DFT results

[SevenNet-l3i5 (machine-learned potential)] ScTaIn2As2 (F222), +0.75% biaxial strain in the (001) plane: energy relative to the unstrained cell = 1.027 meV/atom, mean in-plane stress, positive in tension = 1.102 GPa
[DFT-PBE] Nb2C (P-3m1), +2.4% biaxial strain in the (0001) plane, other dimensions held (remark: without LO-TO splitting): top optical phonon = 566 cm-1